First-principles data

Nb2SSe3 (P3m1) / r2SCAN+rVV10 / density of states within about 0.2 eV of the Fermi energy: 0.926 states/eV per atom
CBrN (R3m) / SevenNet-0+D3(BJ) (machine-learned potential) / average volume per atom: 22 Å^3/atom